Calculated properties

* LaThRu6B4 [P6/mmm], biaxially strained by -2% in the (10-10) plane: LDA density of states within about 0.4 eV of the Fermi level 0.715 states/eV per atom
* W2MoN3 [Imm2], biaxially strained by +2.4% in the (001) plane: r2SCAN density of states within about 0.4 eV of the Fermi level 0.552 states/eV per atom, energy relative to the unstrained cell 26.42 meV/atom, mean in-plane stress, positive in tension 16.78 GPa
* NbMoSe2S2 [P3m1], P3m1-type order, 10% pairs of dissimilar atoms: LDA density of states within about 0.4 eV of the Fermi level 0.380 states/eV per atom, energy relative to the P3m1 order with 40% unlike pairs 2.998 meV/atom
* ZrTi7Si8 [Pmmm]: PBE density of states within about 0.4 eV of the Fermi level 0.566 states/eV per atom
* HfWVC3 [P-3m1], P-3m1-type order, 0% pairs of dissimilar atoms: r2SCAN+SOC density of states within about 0.4 eV of the Fermi level 0.416 states/eV per atom
* W2TiVO8 [Immm], +2.4% biaxial strain in the (001) plane: r2SCAN (remark: not the ground state) density of states within about 0.4 eV of the Fermi level 0.267 states/eV per atom, spin polarisation near the Fermi level 55.37 %, largest spin moment on one atom 1.567 μB
* Mn3FeNi12 [P4/mmm]: LDA density of states within about 0.4 eV of the Fermi level 1.051 states/eV per atom, spin polarisation near the Fermi level 11.48 %, largest spin moment on one atom 2.810 μB
* ordered MoTe0.5Se0.5 [P3m1]: LDA density of states within about 0.4 eV of the Fermi level 0.692 states/eV per atom